First-principles data

Ti-doped tetragonal ZrO<sub>2</sub> (P42/nmc) with 6.25% of the cation sites substituted, film constrained in plane to the (001) net of the polar phase, biaxially strained by -3%, own lowest-energy orientation, alloy modeled by one Zr<sub>30</sub>Ti<sub>2</sub>O<sub>64</sub> SQS by DFT (PBEsol) (remark: not checked against measurements) => shortest pseudocubic lattice parameter 4.879 angstrom, intermediate pseudocubic lattice constant 5.091 angstrom, longest pseudocubic lattice parameter 5.246 angstrom
P21/c monoclinic Hf<sub>0.5</sub>Zr<sub>0.5</sub>O<sub>2</sub> with 12.5% Y and 6.25% Ti cation-site substitution and 3.12% compensating O-site vacancies, σ = 0, single SQS configuration, Hf<sub>13</sub>Zr<sub>13</sub>Y<sub>4</sub>Ti<sub>2</sub>O<sub>62</sub> by HSE06 hybrid DFT (remark: not checked against measurements) => shortest pseudocubic lattice parameter 5.186 angstrom, intermediate pseudocubic lattice constant 5.203 angstrom, longest pseudocubic lattice parameter 5.321 angstrom
ZrO<sub>2</sub> + 6.25 at.% Ce (cation basis), orthorhombic Pbca, antipolar, film constrained in plane to the (111) net of the polar phase, biaxially strained by -2%, own lowest-energy orientation, alloy modeled by one Zr<sub>30</sub>Ce<sub>2</sub>O<sub>64</sub> SQS by r2SCAN meta-GGA (remark: not checked against measurements) => shortest pseudocubic lattice parameter 5.047 angstrom, intermediate pseudocubic lattice constant 5.087 angstrom, longest pseudocubic lattice parameter 5.249 angstrom
tetragonal P42/nmc Hf<sub>0.5</sub>Zr<sub>0.5</sub>O<sub>2</sub> with Ga substituting 12.5% of the cation sites and charge-compensating vacancies on 3.12% of the O sites, σ = 0, single SQS configuration, Hf<sub>14</sub>Zr<sub>14</sub>Ga<sub>4</sub>O<sub>62</sub> by HSE06 hybrid DFT (remark: not checked against measurements; the tetragonal cell is distorted, and is tetragonal only on average) => shortest pseudocubic lattice parameter 5.050 angstrom, intermediate pseudocubic lattice constant 5.076 angstrom, longest pseudocubic lattice parameter 5.157 angstrom
m-Hf<sub>0.5</sub>Zr<sub>0.5</sub>O<sub>2</sub> (space group P21/c) with substitutional La at 6.25% of cation sites and F at 3.12% of anion sites, σ = 0, single SQS configuration, Hf<sub>15</sub>Zr<sub>15</sub>La<sub>2</sub>O<sub>62</sub>F<sub>2</sub> by r2SCAN meta-GGA (remark: not checked against measurements) => shortest pseudocubic lattice parameter 5.191 angstrom, intermediate pseudocubic lattice constant 5.226 angstrom, longest pseudocubic lattice parameter 5.363 angstrom
tetragonal P42/nmc HfO<sub>2</sub> with Sc substituting 6.25% of the cation sites and charge-compensating vacancies on 1.56% of the O sites, film constrained in plane to the (001) net of the polar phase, biaxially strained by 0%, own lowest-energy orientation, alloy modeled by one Hf<sub>30</sub>Sc<sub>2</sub>O<sub>63</sub> SQS by r2SCAN meta-GGA (remark: not checked against measurements; the tetragonal cell is distorted, and is tetragonal only on average) => shortest pseudocubic lattice parameter 5.030 angstrom, intermediate pseudocubic lattice constant 5.089 angstrom, longest pseudocubic lattice parameter 5.240 angstrom
monoclinic P21/c Hf<sub>0.5</sub>Zr<sub>0.5</sub>O<sub>2</sub> with 6.25% cation-site Al doping and 1.56% of O sites vacant for charge compensation, film constrained in plane to the (111) net of the polar phase, biaxially strained by -2%, own lowest-energy orientation, alloy modeled by one Hf<sub>15</sub>Zr<sub>15</sub>Al<sub>2</sub>O<sub>63</sub> SQS by r2SCAN meta-GGA (remark: not checked against measurements; the monoclinic phase is strongly distorted) => shortest pseudocubic lattice parameter 5.037 angstrom, intermediate pseudocubic lattice constant 5.163 angstrom, longest pseudocubic lattice parameter 5.340 angstrom
tetragonal P42/nmc HfO<sub>2</sub> with Mg substituting 6.25% of the cation sites and charge-compensating vacancies on 3.12% of the O sites, film constrained in plane to the (111) net of the polar phase, biaxially strained by 0%, own lowest-energy orientation, alloy modeled by one Hf<sub>30</sub>Mg<sub>2</sub>O<sub>62</sub> SQS by r2SCAN meta-GGA (remark: not checked against measurements; the tetragonal cell is distorted, and is tetragonal only on average) => shortest pseudocubic lattice parameter 5.058 angstrom, intermediate pseudocubic lattice constant 5.083 angstrom, longest pseudocubic lattice parameter 5.141 angstrom
non-polar orthorhombic (Pbcn) HfO2 with Y on 6.25% of the cation sites and Ta on 6.25% of the cation sites, stress-free, one quasi-random Hf28Y2Ta2O64 cell by r2SCAN meta-GGA (remark: not checked against measurements) => shortest pseudocubic lattice parameter 4.919 angstrom, intermediate pseudocubic lattice constant 5.230 angstrom, longest pseudocubic lattice parameter 5.748 angstrom
monoclinic P21/c HfO<sub>2</sub> with 6.25% cation-site Al doping and 1.56% of O sites vacant for charge compensation, σ = 0, single SQS configuration, Hf<sub>30</sub>Al<sub>2</sub>O<sub>63</sub> by r²SCAN+rVV10 (remark: not checked against measurements) => shortest pseudocubic lattice parameter 5.092 angstrom, intermediate pseudocubic lattice constant 5.136 angstrom, longest pseudocubic lattice parameter 5.272 angstrom
(Al, V) co-doped monoclinic ZrO<sub>2</sub> (P21/c) with 9.38% Al and 9.38% V on the cation sites, σ = 0, single SQS configuration, Zr<sub>26</sub>Al<sub>3</sub>V<sub>3</sub>O<sub>64</sub> by HSE06 hybrid DFT (remark: not checked against measurements) => shortest pseudocubic lattice parameter 5.076 angstrom, intermediate pseudocubic lattice constant 5.096 angstrom, longest pseudocubic lattice parameter 5.361 angstrom
monoclinic P21/c HfO<sub>2</sub> with 12.5% cation-site Dy doping and 3.12% of O sites vacant for charge compensation, σ = 0, single SQS configuration, Hf<sub>28</sub>Dy<sub>4</sub>O<sub>62</sub> by r2SCAN meta-GGA (remark: not checked against measurements) => shortest pseudocubic lattice parameter 5.163 angstrom, intermediate pseudocubic lattice constant 5.208 angstrom, longest pseudocubic lattice parameter 5.325 angstrom